Calculated properties

We ran DFT-HSE06 on monoclinic In₂BiO₅ (C2/c, monoclinic) (remark: doubtful: the cell's symmetry or starting geometry may have kept it from a lower structure) and found that its density of electronic states g(E) within roughly 0.4 eV on either side of the Fermi level is 0.200 states/eV per atom. We ran WC on a neutral Ba interstitial in Ba2CuGa7 (P4mm) (30-atom cell) and found that its density of electronic states g(E) within roughly 0.4 eV on either side of the Fermi level is 0.337 states/eV per atom.